When hollandite TiO$_{2}$ is calculated with HSE, the computed least direct gap is 4.25 eV. Measurements on TiO2 (anatase, I41/amd) find a smallest direct gap of 3.5 eV. When MnTi$_{2}$O$_{5}$ in P$\bar{1}$, triclinic is calculated with Meep, on r²SCAN+U with the gap of HSE06, the wire-grid extinction ratio at 193 nm is 44.3 dB and the wire-grid transmittance at 193 nm is 27 %. We ran r²SCAN+rVV10 on LiCdBSe$_{3}$(0 2 1) in Cc, monoclinic and found that its surface energy is 0.49 J/m². We ran r²SCAN+rVV10 on Ca$_{3}$Al$_{4}$ in Immm, orthorhombic and found that its density is 2.16 g/cm³, its energy above competing phases is 56 meV/atom, its cohesive energy is 3.37 eV/atom and its states at Fermi level is 0.43 per eV per atom. We ran r²SCAN+rVV10 on Rb2As3 in Fmmm (remark: without LO-TO splitting) and found that its highest zone-center phonon frequency is 287 cm⁻¹. When Ga$_{2}$Sn in I4$_{1}$/amd, tetragonal is calculated with r²SCAN, the net magnetic moment is 0.00 μB per atom. When LuMo$_{2}$O$_{6}$ in Pna2$_{1}$, orthorhombic is calculated with r²SCAN+U, the shear modulus is 82 GPa and the Young's modulus is 215 GPa. When CaNb$_{2}$O$_{4}$ in Pbcm, orthorhombic is calculated with r²SCAN, the density is 5.47 g/cm³, the energy above competing phases is -80 meV/atom and the cohesive energy is 6.69 eV/atom. We ran r²SCAN on Sc$_{2}$AsSe in P6$_{3}$/mmc, hexagonal and found that its formation energy is -1.77 eV per atom. When Ba$_{7}$Ni$_{2}$O$_{9}$ in Fm$\bar{3}$m, cubic is calculated with r²SCAN+U, the formation energy is -2.28 eV per atom. When Y$_{2}$AlGe$_{2}$ in Immm, orthorhombic is calculated with r²SCAN, the density is 5.44 g/cm³, the energy above competing phases is 5 meV/atom, the cohesive energy is 4.74 eV/atom and the states at Fermi level is 0.50 per eV per atom. When CuSb$_{2}$(3 1 1) in Fm$\bar{3}$m, cubic is calculated with r²SCAN+rVV10, the work function is 4.41 eV. When CdZnTeS in P3m1, trigonal (temperature: 300) is calculated with HSE, the lattice thermal conductivity in its best direction at 300 K by the Boltzmann equation in HSE06 is 11.52 W/(m K), the mean lattice thermal conductivity with one isotope of each element at 300 K by the Boltzmann equation in HSE06 is 11.28 W/(m K), the share of the heat-carrying phonons' scattering that is by four-phonon collisions at 300 K by the Boltzmann equation in HSE06 is 20.4 %, the free path beyond which half of the heat is carried at 300 K by the Boltzmann equation in HSE06 is 164.9 nm, the lattice thermal conductivity along a at 300 K by the Boltzmann equation in HSE06 is 11.52 W/(m K) and the lattice thermal conductivity along b at 300 K by the Boltzmann equation in HSE06 is 11.52 W/(m K). We ran r²SCAN on Li$_{6}$Pd$_{5}$As(10$\bar{1}$1) in P$\bar{6}$2m, hexagonal and found that its surface energy is 0.82 J/m². When the (10-10) surface of α-Zr in P63/mmc is calculated with r²SCAN+D4, the work function is 3.75 eV. Experiment gives Zr (P63/mmc) a work function of 4.12 eV (thermionic emission). We ran r²SCAN on CuMn$_{3}$Se$_{4}$ in P$\bar{4}$3m, cubic and found that its volume is 23.8 Å³ per atom. When Ti2MoC2 in C2/m is calculated with r²SCAN, the shear modulus is 99 GPa and the Young's modulus is 254 GPa. When Na8Li(CN2)3(N3)3 in P4/mmm is calculated with r²SCAN, the formation energy is -0.36 eV per atom. When BaRu$_{2}$Si$_{2}$(1 1 1) in Fddd, orthorhombic is calculated with r²SCAN, the work function is 2.82 eV. We ran r²SCAN on Sc$_{2}$B$_{2}$S in P$\bar{6}$m2, hexagonal and found that its density is 3.69 g/cm³, its energy above competing phases is 84 meV/atom and its states at Fermi level is 0.39 per eV per atom. When MgPdO3 in P21/c is calculated with r²SCAN+rVV10, the volume is 10.0 Å³ per atom. When K3IrB in P4/nmm is calculated with r²SCAN, the shear modulus is 10 GPa and the Young's modulus is 24 GPa. When Na3Ca3Mg3Sb2PTe3 in P31m is calculated with r²SCAN, the volume is 28.6 Å³ per atom. We ran linear response in r²SCAN on Y$_{3}$AlSi$_{5}$ in P$\bar{6}$2m, hexagonal (spin-orbit: if heavy) and found that its electron-phonon coupling λ in r2SCAN, with any correction for spin-orbit coupling is 0.69.